Simulation summary

Crystal & System & Theory & Remark & Result \\
\hline
reaction Rh(EtCp)(cod)* + O* → Rh(cyclo[C(CHCH3)CHCHCHCH])(cod)* + OH* on Rh(111) & cod: 1,5-cyclooctadiene & rev-vdW-DF2 & the barrier may be too low, as DFT didn't follow the whole path & carbon-hydrogen distance in the activated complex (bond being broken) 1.49 angstrom; H-O bond length in the transition state (forming bond) 1.10 angstrom; magnitude of the imaginary frequency at the transition state in the rigid-slab approximation 645 1/cm; Bader charge on the adsorbate in the transition state (net) -0.45 e; ZPE correction to the forward barrier -0.16 eV \\
CH$_3$N(CH)CH$_2$(ads) → CH$_3$N(CH)CH(ads) + H(ads) on the Mo(110) surface & - & rev-vdW-DF2 & - & carbon-hydrogen distance in the activated complex (bond being broken) 1.52 angstrom; magnitude of the imaginary frequency at the transition state in the rigid-slab approximation 1036 1/cm; Bader charge on the adsorbate in the transition state (net) -1.17 e; ZPE correction to the forward barrier -0.14 eV \\
the reaction (EtCp)* → cyclo[C(CHCH3)CHCHCHCH]* + H* on Ir(211) & - & rev-vdW-DF2 & the barrier may be too low, as DFT didn't follow the whole path & carbon-hydrogen distance in the activated complex (bond being broken) 1.72 angstrom; magnitude of the imaginary frequency at the transition state in the rigid-slab approximation 175 1/cm; Bader charge on the adsorbate in the transition state (net) -0.04 e; ZPE correction to the forward barrier -0.15 eV \\
surface step CH$_3$C(CH)C(CH$_2$)(CH$_3$)O* + O* → CH$_3$C(C)C(CH$_2$)(CH$_3$)O* + OH* on the (0001) face of ruthenium & - & rev-vdW-DF2 & - & carbon-hydrogen distance in the activated complex (bond being broken) 1.46 angstrom; H-O bond length in the transition state (forming bond) 1.32 angstrom; magnitude of the imaginary frequency at the transition state in the rigid-slab approximation 1567 1/cm; Bader charge on the adsorbate in the transition state (net) -1.79 e; ZPE correction to the forward barrier -0.12 eV \\